According to DFT (r2SCAN), orthorhombic NbPS in Immm, orthorhombic has a shortest P–P bond length of 2.24 Å, a shortest Nb–P distance of 2.59 Å and a shortest Nb–S distance of 2.59 Å.
At the DFT (r2SCAN) level, scheelite-type barium molybdate(VI) in I4₁/a, tetragonal shows a shortest Mo–O distance of 1.77 Å and a shortest Ba–O distance of 2.75 Å.